Computed values

ZrW2Si6 in C222; PBEsol; volume per atom: 14 A^3/atom
Cr1 Mo1 Ta4 Ti4 in #2; LDA (remark: doubtful: it includes the strain energy of another functional's geometry); formation energy referenced to the C2/m phases of Ti₂Ta₂Mo and Ti₂Ta₂Cr: 6.040 meV/atom